Calculated properties

With GGA-PBE, we obtain for an atomically thin sheet of Al3InGa2TeSe5 (remark: doubtful: it includes the strain energy of another functional's geometry) an enthalpy of mixing from the two-dimensional end members In4Ga2TeSe5 and Al4Ga2TeSe5 of the same structure type of -3.301 meV atom⁻¹.